First-principles data

Pd2AgZn5 (I4/mmm) | r2SCAN (remark: elastically unstable) | theoretical density: 9.32 g cm⁻³